Simulation summary

ruthenium interstitial in hydrogenated SiCN glass, 21 at.% hydrogen (charge q = +4, EF − E_VBM = Eg/2, mean of the per-cell minimum-energy sites) was studied in r2SCAN+rVV10 on r2SCAN geometries (remark: not checked against measurements; the glass is a bond-switching model; the guest binds to a flaw of the glass in some cells; the glass settled further in some cells; charge or spin leaves the guest in some cells), where its incorporation energy with respect to bulk Ru equals 7.98 eV and its solution energy relative to a free Ru atom equals 1.31 eV.